DFT results

With HSE06 hybrid DFT, we obtain for a defect pair of O-site C and Hf-site Ta in orthorhombic hafnium dioxide (space group Pca2_1) (charge 0, spin 1/2, on the O site with 3 Hf at a mean 2.10 Å, about C1 symmetry, nucleus: O with 3 Hf at 2.04 to 2.14 Å, 2.73 Å from the atom with the most spin) (remark: this charge is never the stable one; the electron may be partly the host's own) an oxygen-17 hyperfine interaction tensor eigenvalue closest to zero of -10.8 MHz, an intermediate-magnitude principal value of the ¹⁷O hyperfine tensor of -10.8 MHz, a ¹⁷O HFC principal value A_ii (greatest in magnitude) of -28.5 MHz and a core-polarization contribution to the ¹⁷O isotropic hyperfine coupling constant of 4.63 MHz.
With HSE06 hybrid DFT, we obtain for Co at an interstitial site in α-aluminium oxide (space group R-3c) (charge 0, spin 1/2, about C1 symmetry, nucleus: O with 4 Al at 1.89 to 2.00 Å and 1 Co at 2.24 Å, 2.24 Å from the atom with the most spin) (remark: this charge is never the stable one) an oxygen-17 hyperfine interaction tensor eigenvalue closest to zero of -27.2 MHz, an intermediate-magnitude principal value of the ¹⁷O hyperfine tensor of -27.8 MHz, a ¹⁷O HFC principal value A_ii (greatest in magnitude) of -40.7 MHz and a core-polarization contribution to the ¹⁷O isotropic hyperfine coupling constant of 2.10 MHz.
Calculations on a defect pair of Zr-site Nb and an O vacancy defect in monoclinic zirconium oxide (space group P2_1/c) (charge 0, spin 1/2, on the O site with 4 Zr at a mean 2.21 Å, about C1 symmetry, nucleus: O with 1 Nb at 2.04 Å and 2 Zr at 2.07 to 2.14 Å, 2.04 Å from the atom with the most spin) with HSE06 hybrid DFT yield an oxygen-17 hyperfine interaction tensor eigenvalue closest to zero of 5.96 MHz, an intermediate-magnitude principal value of the ¹⁷O hyperfine tensor of 7.50 MHz, a ¹⁷O HFC principal value A_ii (greatest in magnitude) of -7.74 MHz and a core-polarization contribution to the ¹⁷O isotropic hyperfine coupling constant of 2.26 MHz.